r2SCAN meta-GGA run on LaYGaSn (No. 38) finished: Bader partial charge averaged over La sites = 1.29 e, Bader partial charge averaged over Y sites = 1.52 e, Bader partial charge averaged over Ga sites = -1.24 e, Bader partial charge averaged over Sn sites = -1.57 e
r2SCAN meta-GGA run on Y8Sn5Bi (No. 82) finished: Drude plasma energy ħΩ_p = 1.31 eV, RMS Fermi velocity = 1.70 ×10⁵ m/s, figure of merit ρ0λ = 52.4 ×10⁻¹⁶ Ω m², lowest plasma frequency ωp = 1.27 eV, highest plasma frequency ωp in any direction = 1.40 eV, ρλ product along the best axis = 46.6 ×10⁻¹⁶ Ω m²
r2SCAN meta-GGA run on TaMo5 (No. 12) finished: 5d-projected electron count per Ta site in the occupied bands = 3.9, barycentre of the filled part of the Ta 5d band referenced to the Fermi energy = -2.60 eV, 4d-projected electron count per Mo site in the occupied bands = 5.2, barycentre of the filled part of the Mo 4d band referenced to the Fermi energy = -2.75 eV
r2SCAN+rVV10 run on Rb3AcPu2S6 (No. 12) finished: Vzz at the Ac nucleus = 20.5 ×10²¹ V/m², EFG asymmetry parameter η at the Ac site = 0.01
r2SCAN+rVV10 run on coloradoite (mercury(II) telluride) finished: Re(ε) at 633 nm = 11, absorptive part ε2 of the complex permittivity for 633 nm light = 14
r2SCAN meta-GGA run on Ca3Si (No. 62) finished: electron population outside the atomic regions per formula unit = 0.87
r2SCAN meta-GGA run on Sr2PdCu4Si3 (No. 115) finished: nearest-neighbour bond length d(Cu–Si) = 2.42 Å, nearest-neighbour bond length d(Pd–Cu) = 2.51 Å, nearest-neighbour bond length d(Sr–Cu) = 3.16 Å
r2SCAN+U run on La2MnSnO6 (No. 148) finished: mean Bader atomic volume of lanthanum = 18.5 Å^3, mean Bader atomic volume of manganese = 9.3 Å^3, mean Bader atomic volume of tin = 9.5 Å^3, mean Bader atomic volume of oxygen = 13.2 Å^3